Compound, Symmetry, Case, Theory, Remark, Result
h-MgO, "P63/mmc, hexagonal", electrons as charge carriers, r²SCAN + spin-orbit coupling, -, "S (900 K, doping 1e+18 cm⁻³) -512 μV/K; S (900 K, doping 1e+19 cm⁻³) -316 μV/K; S (900 K, doping 1e+20 cm⁻³) -138 μV/K"
HoAsO4, I41/amd, holes, r²SCAN + spin-orbit coupling, -, "S (900 K, doping 1e+18 cm⁻³) 875 μV/K; S (900 K, doping 1e+19 cm⁻³) 676 μV/K; S (900 K, doping 1e+20 cm⁻³) 478 μV/K; S (900 K, doping 1e+21 cm⁻³) 281 μV/K"
SrGe2O5, "C2/c, monoclinic", p-type carriers, r²SCAN + spin-orbit coupling, -, "S (900 K, doping 1e+18 cm⁻³) 811 μV/K; S (900 K, doping 1e+19 cm⁻³) 612 μV/K; S (900 K, doping 1e+20 cm⁻³) 414 μV/K; S (900 K, doping 1e+21 cm⁻³) 214 μV/K"
Ba2SrWO6, "C2/m, monoclinic", electrons as charge carriers, HSE06 + spin-orbit coupling, -, "S (900 K, doping 1e+18 cm⁻³) -717 μV/K; S (900 K, doping 1e+19 cm⁻³) -519 μV/K; S (900 K, doping 1e+20 cm⁻³) -324 μV/K; S (900 K, doping 1e+21 cm⁻³) -146 μV/K"
CuScZrS4, Imma, holes, r²SCAN + spin-orbit coupling, "The undoped crystal's own electrons and holes change the coefficient by 10 μV/K or more up to 10¹⁹ per cm³ at 300 K, up to 10²⁰ at 600 K and up to 10²⁰ at 900 K, and the second set's often at heavier doping and lower temperature too. Those values, of which some even have their sign reversed, hang on the gap, and on giving electrons and holes the same relaxation time. r2SCAN usually makes a gap too narrow. HSE06 gives these bands a gap of 0.74 eV", "S (900 K, doping 1e+18 cm⁻³) -10 μV/K; S (900 K, doping 1e+19 cm⁻³) 18 μV/K; S (900 K, doping 1e+20 cm⁻³) 195 μV/K; S (900 K, doping 1e+21 cm⁻³) 127 μV/K"
AgBi3O2(PO4)2, "P1, triclinic", electrons as charge carriers, r²SCAN + spin-orbit coupling, -, "S (900 K, doping 1e+18 cm⁻³) -728 μV/K; S (900 K, doping 1e+19 cm⁻³) -529 μV/K; S (900 K, doping 1e+20 cm⁻³) -332 μV/K; S (900 K, doping 1e+21 cm⁻³) -138 μV/K"
Sr3As2, "Pnma, orthorhombic", p-type carriers, HSE06 + spin-orbit coupling, -, "S (900 K, doping 1e+18 cm⁻³) 689 μV/K; S (900 K, doping 1e+19 cm⁻³) 492 μV/K; S (900 K, doping 1e+20 cm⁻³) 300 μV/K; S (900 K, doping 1e+21 cm⁻³) 132 μV/K"
InSiS3, "C2/m, monoclinic", p-type carriers, r²SCAN + spin-orbit coupling, -, "S (900 K, doping 1e+18 cm⁻³) 779 μV/K; S (900 K, doping 1e+19 cm⁻³) 580 μV/K; S (900 K, doping 1e+20 cm⁻³) 382 μV/K; S (900 K, doping 1e+21 cm⁻³) 184 μV/K"
CaMg3(CO3)4, "R32, rhombohedral", p-type carriers, HSE06 + spin-orbit coupling, "The holes are so heavy that they may hop rather than move in bands, which the calculation assumes", "S (900 K, doping 1e+18 cm⁻³) 875 μV/K; S (900 K, doping 1e+19 cm⁻³) 679 μV/K; S (900 K, doping 1e+20 cm⁻³) 481 μV/K; S (900 K, doping 1e+21 cm⁻³) 289 μV/K"
BaMo2TeO9, "P21, monoclinic", electrons as charge carriers, HSE06 + spin-orbit coupling, "The electrons are so heavy that they may hop rather than move in bands, which the calculation assumes", "S (900 K, doping 1e+18 cm⁻³) -820 μV/K; S (900 K, doping 1e+19 cm⁻³) -622 μV/K; S (900 K, doping 1e+20 cm⁻³) -423 μV/K; S (900 K, doping 1e+21 cm⁻³) -219 μV/K"
RbBiS2, R-3m, holes, r²SCAN + spin-orbit coupling, "The undoped crystal's own electrons and holes change the coefficient by 10 μV/K or more up to 10¹⁸ per cm³ at 900 K, and the second set's often at heavier doping and lower temperature too. Those values hang on the gap, and on giving electrons and holes the same relaxation time. r2SCAN usually makes a gap too narrow. HSE06 gives these bands a gap of 1.49 eV", "S (900 K, doping 1e+18 cm⁻³) 593 μV/K; S (900 K, doping 1e+19 cm⁻³) 644 μV/K; S (900 K, doping 1e+20 cm⁻³) 449 μV/K; S (900 K, doping 1e+21 cm⁻³) 248 μV/K"
Na2UF8, "I4/mmm, tetragonal", p-type carriers, r²SCAN + spin-orbit coupling, "The holes are so heavy that they may hop rather than move in bands, which the calculation assumes", "S (900 K, doping 1e+18 cm⁻³) 844 μV/K; S (900 K, doping 1e+19 cm⁻³) 645 μV/K; S (900 K, doping 1e+20 cm⁻³) 447 μV/K; S (900 K, doping 1e+21 cm⁻³) 252 μV/K"
parakeldyshite (Na2ZrSi2O7), -, p-type carriers, HSE06 + spin-orbit coupling, -, "S (900 K, doping 1e+18 cm⁻³) 788 μV/K; S (900 K, doping 1e+19 cm⁻³) 590 μV/K; S (900 K, doping 1e+20 cm⁻³) 392 μV/K; S (900 K, doping 1e+21 cm⁻³) 198 μV/K"
BaSiTe3, "P-1, triclinic", p-type carriers, HSE06 + spin-orbit coupling, -, "S (900 K, doping 1e+18 cm⁻³) 666 μV/K; S (900 K, doping 1e+19 cm⁻³) 470 μV/K; S (900 K, doping 1e+20 cm⁻³) 277 μV/K; S (900 K, doping 1e+21 cm⁻³) 102 μV/K"
ZnInGaTeSe3, "P1, triclinic", electrons as charge carriers, r²SCAN + spin-orbit coupling, -, "S (900 K, doping 1e+18 cm⁻³) -441 μV/K; S (900 K, doping 1e+19 cm⁻³) -255 μV/K; S (900 K, doping 1e+20 cm⁻³) -127 μV/K"
BiF5, I4/m, electrons, r²SCAN + spin-orbit coupling, -, "S (900 K, doping 1e+18 cm⁻³) -637 μV/K; S (900 K, doping 1e+19 cm⁻³) -439 μV/K; S (900 K, doping 1e+20 cm⁻³) -248 μV/K; S (900 K, doping 1e+21 cm⁻³) -97 μV/K"